{"compound": "OH-covered a-HfO₂ (6.7 per nm²)", "system": "recoil ejection of Hf(OH) from the surface, one run with Hf(OH) recoiling as a unit at an initial 21.96 eV along the outward normal, bound to the surface by 5 Hf–O bonds, its Hf starting 3.64 Å below the uppermost atom, 1.19 nm² supercell at 0 K", "method": "r²SCAN molecular dynamics", "remark": "may be off, as the trajectory didn't conserve energy well; a learned potential made the glass", "ejection angle from the surface normal as the HfO(OH)₃ clears the surface [°]": 12, "lateral kinetic energy of HfO(OH)₃ as it clears the surface [eV]": 0.15, "rotational and vibrational kinetic energy of HfO(OH)₃ on leaving the surface [eV]": 2.55, "slab KE as the HfO(OH)₃ fragment clears the surface [eV]": 1.99, "maximum slab-atom displacement d_max as the HfO(OH)₃ clears the surface [Å]": 1.30}